DFT results

PBEsol predicts that the Au-Ag compound Au₃Ag₅ (space group I4̄m2) has a lowest optical phonon frequency at Γ (imaginary shown as negative) of 68.56 cm-1.
PBEsol gives barium iridium oxide (BaIrO₃) (space group C2/c) a near-Fermi-level density of states (DOS, window half-width ≈ 0.4 eV) of 0.594 states/eV per atom.
HSE06 predicts that praseodymium ruthenium phosphide (PrRu₂P₂) (space group I4/mmm) has a net magnetization of 0.42 μB per atom.
HSE06 predicts that a Bi_{Sb} center in rubidium potassium sodium antimonide (RbKNaSb) (space group P3̄m1) (1 of 8 replaced) has a substitution energy E_sub of 0.18 eV.
HSE06 predicts that a neutral Mn-on-Co antisite (site 4 of 5) in Mn2FeCo5B4 (space group Cm) (36-atom cell) has a near-Fermi-level density of states (DOS, window half-width ≈ 0.4 eV) of 0.203 states/eV per atom, a spin polarization around the Fermi energy of -14.94 %, a net μ_spin per cell of 49.75 μB and a largest local magnetic moment (spin contribution) of 3.204 μB.
HSE06 predicts that Tl substituting for Hg in Cu2HgGeSe2Te2 (space group C2) (1 in 4) has a substitution energy E_sub of 0.57 eV.
MS-PBEl gives calcium cobalt copper oxide (Ca₂CoCu₂O₅) (space group Cmmm) a near-Fermi-level density of states (DOS, window half-width ≈ 0.4 eV) of 0.256 states/eV per atom, a spin polarization around the Fermi energy of -12.24 % and a largest local magnetic moment (spin contribution) of 1.803 μB.
MS-PBEl gives the (100) facet of Ba-Sr-Pd compound Ba₃Sr₂Pd (space group Immm) (film 8.7 angstroms in thickness) (remark: doubtful: it includes the strain energy of another functional's geometry) a specific surface energy of 0.39 J m⁻².
HISS gives the (001) surface of Hf2CoAu (space group P21/m) (12.2 Å film) a work function φ of 3.07 eV.
r²SCAN+rVV10 predicts that an Au_{Si} center in gupeiite (Fe₃Si) (1 of 8 replaced) has a near-Fermi-level density of states (DOS, window half-width ≈ 0.4 eV) of 0.766 states/eV per atom, a spin polarization around the Fermi energy of -48.04 %, a net μ_spin per cell of 55.35 μB and a largest local magnetic moment (spin contribution) of 2.696 μB.
HSE06 gives a Nb_{Mo} center in C11b Ge₂Mo (1 of 9 replaced) a substitution energy E_sub of -0.29 eV.
GAM predicts that a neutral C interstitial in HfTa2Nb3N6 (space group P-6m2) (48-atom cell) has a near-Fermi-level density of states (DOS, window half-width ≈ 0.4 eV) of 0.238 states/eV per atom.